1. amorphous SiO$_2$ with 4.1 OH/nm², reaction O-H* + Ti(NMe2)4 → O-Ti(NMe2)3* + HNMe2 (Ti(NMe2)4 = tetrakis(dimethylamido)titanium) at a full inhibitor layer of acetic acid (bound by AcOH + OH* → C2H3O2* + H2O; 3.4 per nm²), lateral cell area: 1.45 nm²: optB88-vdW//r2SCAN+rVV10 (remark: not checked against measurements; from a constrained structure, not a true saddle; one patch of a glass that a learned potential made; the slab has a lower form) transition-state level, with the zero of energy at the separated reactants -0.01 eV, surface reaction barrier starting from the adsorbed state 0.97 eV, shift of the transition-state energy by the inhibitor, inhibited less uninhibited surface, each at its best site 1.63 eV